DFT (PBEsol) predicts that Zr7C2N6 (No. 212) has a calculated density of 6.52 g/cc, an E_hull (compound itself excluded from the hull) of 154 meV/atom and a density of states at the Fermi level of 0.20 per eV per atom. optB86b-vdW gives Y3O3(OH)Se (No. 166) a calculated density of 5.16 g/cc and an E_hull (compound itself excluded from the hull) of 21 meV/atom. r2SCAN meta-GGA gives Ca2Sc2O5 (Pbam) a calculated density of 3.72 g/cc, an E_hull (compound itself excluded from the hull) of 36 meV/atom and a cohesive energy (E_coh) of 6.48 eV atom⁻¹. r2SCAN meta-GGA predicts that SnB2O4 (No. 148) has a calculated density of 3.43 g/cc, an E_hull (compound itself excluded from the hull) of 89 meV/atom and a cohesive energy (E_coh) of 6.01 eV atom⁻¹. rev-vdW-DF2 predicts that Bi2S3 (No. 186) has a calculated density of 6.48 g/cc and an E_hull (compound itself excluded from the hull) of 20 meV/atom. Measurements on Bi2S3 (bismuthinite, Pnma) find a density of 6.78 g/cm³. DFT (PBEsol) predicts that RbZn4SbTe3O16 (No. 10) has a calculated density of 5.43 g/cc and an E_hull (compound itself excluded from the hull) of 55 meV/atom. r2SCAN meta-GGA gives NbCu3Po4 (No. 215) a calculated density of 8.20 g/cc and a cohesive energy (E_coh) of 3.46 eV atom⁻¹. r2SCAN meta-GGA gives Mo3ZnSi5 (P6122) a calculated density of 6.72 g/cc, a cohesive energy (E_coh) of 4.99 eV atom⁻¹ and a density of states at the Fermi level of 0.421 per eV per atom. r2SCAN meta-GGA predicts that Co3IrPd4 (No. 166) has a calculated density of 12.22 g/cc, an E_hull (compound itself excluded from the hull) of 38 meV/atom, a cohesive energy (E_coh) of 4.69 eV atom⁻¹ and a density of states at the Fermi level of 0.73 per eV per atom. r2SCAN meta-GGA predicts that NiPt2Cu (R-3m) has a calculated density of 15.74 g/cc, an E_hull (compound itself excluded from the hull) of 25 meV/atom, a cohesive energy (E_coh) of 5.11 eV atom⁻¹ and a density of states at the Fermi level of 0.69 per eV per atom. r2SCAN meta-GGA predicts that Ti3Cr2Si3 (No. 193) has a calculated density of 5.04 g/cc, an E_hull (compound itself excluded from the hull) of -13 meV/atom, a cohesive energy (E_coh) of 5.00 eV atom⁻¹ and a density of states at the Fermi level of 0.58 per eV per atom. r2SCAN meta-GGA predicts that RhZnAl2 (No. 225) has a calculated density of 6.70 g/cc, a cohesive energy (E_coh) of 4.02 eV atom⁻¹ and a density of states at the Fermi level of 0.248 per eV per atom. r2SCAN meta-GGA predicts that MgFeGe2 (Pbam) has a calculated density of 5.96 g/cc, an E_hull (compound itself excluded from the hull) of 141 meV/atom, a cohesive energy (E_coh) of 3.55 eV atom⁻¹ and a density of states at the Fermi level of 0.41 per eV per atom. r2SCAN meta-GGA predicts that Li2Ir2B (No. 127) has a calculated density of 10.34 g/cc, an E_hull (compound itself excluded from the hull) of 97 meV/atom, a cohesive energy (E_coh) of 5.08 eV atom⁻¹ and a density of states at the Fermi level of 0.60 per eV per atom. r2SCAN meta-GGA gives RuSO4 (No. 63) a calculated density of 4.82 g/cc, an E_hull (compound itself excluded from the hull) of 167 meV/atom and a cohesive energy (E_coh) of 4.44 eV atom⁻¹. r2SCAN meta-GGA gives Mg10Hg2B18O39 (Cm) a calculated density of 3.78 g/cc, an E_hull (compound itself excluded from the hull) of 23 meV/atom and a cohesive energy (E_coh) of 6.10 eV atom⁻¹.